Computed values

* clean AlN(10-10), neutral Be atom on Al's site, 1.23 nm² cell: HSE06-D3(BJ)//r²SCAN+rVV10 (remark: r2SCAN+rVV10 missed its lab check; a carrier lies partly on the slab's underside; may include the trapping of the dopant's carrier) ΔE_seg from layer 6 to the surface layer, negative when the atom prefers the surface layer -2.66 eV, ΔE_seg(L6→L3), negative for favourable segregation -1.03 eV
* clean (10-10) surface of GaN strained in-plane by −3.0%, neutral Si atom on Ga's site, 1.24 nm² surface cell: HSE06-D3(BJ)//r²SCAN+rVV10 (remark: r2SCAN+rVV10 missed its lab check; includes a rearrangement of the surface; the reference has a trapped carrier, so it depends on that one's depth) ΔE_seg from layer 6 to the surface layer, negative when the atom prefers the surface layer -0.23 eV, ΔE_seg from layer 6 to layer 2, negative when the atom prefers layer 2 -1.34 eV, ΔE_seg(L6→L3), negative for favourable segregation -0.32 eV, segregation energy from the sixth to the fourth atomic layer, negative if favourable -0.39 eV
* clean InN (10-10), neutral Ga atom on In's site, 1.61 nm² surface cell: r²SCAN+rVV10 (remark: this method missed its lab check) ΔE_seg from layer 6 to the surface layer, negative when the atom prefers the surface layer -0.26 eV, ΔE_seg from layer 6 to layer 2, negative when the atom prefers layer 2 -0.22 eV, ΔE_seg(L6→L3), negative for favourable segregation 0.00 eV, segregation energy from the sixth to the fourth atomic layer, negative if favourable -0.03 eV
* Ge(110):Cl, neutral P atom on Ge's site, 1.36 nm² surface cell: RPBE//r²SCAN+rVV10 (remark: r2SCAN+rVV10 missed its lab check; includes the strain of a crowded layer) ΔE_seg from layer 6 to the surface layer, negative when the atom prefers the surface layer -0.35 eV, ΔE_seg from layer 6 to layer 2, negative when the atom prefers layer 2 -0.41 eV, ΔE_seg(L6→L3), negative for favourable segregation -0.26 eV, segregation energy from the sixth to the fourth atomic layer, negative if favourable -0.05 eV, segregation energy from the sixth atomic layer to the top atomic layer, with that site's Cl gone to the gas as ½ Cl2 (negative if favourable) -0.64 eV
* Si(110):Cl, neutral C atom on Si's site, 1.25 nm² surface cell: r²SCAN+rVV10 (remark: this method missed its lab check; includes the strain of a crowded layer) ΔE_seg from layer 6 to the surface layer, negative when the atom prefers the surface layer -0.14 eV, ΔE_seg from layer 6 to layer 2, negative when the atom prefers layer 2 -0.74 eV, ΔE_seg(L6→L3), negative for favourable segregation -0.22 eV, segregation energy from the sixth to the fourth atomic layer, negative if favourable -0.09 eV
* clean GaN (10-10), neutral Sc atom on Ga's site, 1.32 nm² surface cell: HSE06-D3(BJ)//r²SCAN+rVV10 (remark: r2SCAN+rVV10 missed its lab check) ΔE_seg from layer 6 to the surface layer, negative when the atom prefers the surface layer -0.43 eV, ΔE_seg from layer 6 to layer 2, negative when the atom prefers layer 2 -0.12 eV, ΔE_seg(L6→L3), negative for favourable segregation -0.04 eV, segregation energy from the sixth to the fourth atomic layer, negative if favourable 0.01 eV
* Ge(110):H, neutral Sb atom on Ge's site, 1.36 nm² surface cell: rev-vdW-DF2//r²SCAN+rVV10 (remark: r2SCAN+rVV10 missed its lab check) ΔE_seg from layer 6 to the surface layer, negative when the atom prefers the surface layer 0.07 eV, ΔE_seg from layer 6 to layer 2, negative when the atom prefers layer 2 0.07 eV, ΔE_seg(L6→L3), negative for favourable segregation 0.03 eV, segregation energy from the sixth to the fourth atomic layer, negative if favourable 0.00 eV, segregation energy from the sixth atomic layer to the top atomic layer, with that site's H gone to the gas as ½ H2 (negative if favourable) -1.22 eV
* clean GaN (10-10), neutral Ge atom on Ga's site, 1.32 nm² surface cell: rev-vdW-DF2//r²SCAN+rVV10 (remark: r2SCAN+rVV10 missed its lab check; the reference has a trapped carrier, so it depends on that one's depth) ΔE_seg from layer 6 to the surface layer, negative when the atom prefers the surface layer -0.99 eV, ΔE_seg from layer 6 to layer 2, negative when the atom prefers layer 2 -0.86 eV, ΔE_seg(L6→L3), negative for favourable segregation -0.20 eV, segregation energy from the sixth to the fourth atomic layer, negative if favourable -0.29 eV
* H-Si(110) surface, neutral Al atom on Si's site, 1.25 nm² supercell: RPBE//r²SCAN+rVV10 (remark: r2SCAN+rVV10 missed its lab check) segregation energy from the sixth atomic layer to the top atomic layer (negative if favourable) 0.25 eV, segregation energy from the sixth atomic layer to the second atomic layer (negative if favourable) 0.05 eV, segregation energy from the sixth atomic layer to the third atomic layer (negative if favourable) 0.02 eV, segregation energy from the sixth atomic layer to the fourth atomic layer (negative if favourable) 0.00 eV, segregation energy from the sixth atomic layer to the top atomic layer, with that site's H gone to the gas as ½ H2 (negative if favourable) -0.08 eV
* clean InN(10-10), neutral Mg atom on In's site, 1.61 nm² cell: r²SCAN+rVV10 (remark: this method missed its lab check; may include the trapping of the dopant's carrier) ΔE_seg from layer 6 to the surface layer, negative when the atom prefers the surface layer -0.94 eV, ΔE_seg from layer 6 to layer 2, negative when the atom prefers layer 2 -0.17 eV, ΔE_seg(L6→L3), negative for favourable segregation -0.31 eV, segregation energy from the sixth to the fourth atomic layer, negative if favourable -0.08 eV
* H-covered Ge(110), neutral C atom on Ge's site, 1.36 nm² cell: RPBE//r²SCAN+rVV10 (remark: r2SCAN+rVV10 missed its lab check) ΔE_seg from layer 6 to the surface layer, negative when the atom prefers the surface layer -1.50 eV, ΔE_seg from layer 6 to layer 2, negative when the atom prefers layer 2 -0.34 eV, ΔE_seg(L6→L3), negative for favourable segregation -0.08 eV, segregation energy from the sixth to the fourth atomic layer, negative if favourable -0.03 eV
* clean GaN(10-10), neutral Mg atom on Ga's site, 1.32 nm² cell: rev-vdW-DF2//r²SCAN+rVV10 (remark: r2SCAN+rVV10 missed its lab check; a carrier lies partly on the slab's underside; may include the trapping of the dopant's carrier) ΔE_seg from layer 6 to the surface layer, negative when the atom prefers the surface layer -0.86 eV, ΔE_seg from layer 6 to layer 2, negative when the atom prefers layer 2 0.19 eV, ΔE_seg(L6→L3), negative for favourable segregation -0.31 eV, segregation energy from the sixth to the fourth atomic layer, negative if favourable 0.02 eV